Compound, Space group, Theory, Average electron effective mass [m_e]
C₁₀H₈Cu₂N₈, #14, r2SCAN+rVV10, 2.80
BaAsF₅, #2, r2SCAN, 4.40
strontium yttrium niobate (Sr₂YNbO₆), #201, r2SCAN, 0.91
CsLiBaF4, Cmcm, r2SCAN, 0.64
CaGa₂Br₆, #146, r2SCAN+rVV10, 1.10
NaLi₆BiO₆, #166, r2SCAN, 0.53
Ba3CdSb2O9, P-3m1, r2SCAN, 0.22
C₁₃H₁₀N₄, #9, r2SCAN+rVV10, 2.10
beta-mercury(I) molybdate, -, r2SCAN+rVV10, 1.40
AuGeAs, #5, r2SCAN, 0.15
Tl₂Sr(SeO₄)₂, #166, r2SCAN, 0.66
Na7Al2Sb5, P21/m, r2SCAN+rVV10, 0.32
TlLaP2Se6, P21/c, r2SCAN+rVV10, 1.90
orthorhombic perovskite barium hafnium sulfide, -, r2SCAN, 0.39
KTl₅Br₆, #12, r2SCAN+rVV10, 0.40
SrInI₂Br, #63, r2SCAN+rVV10, 0.57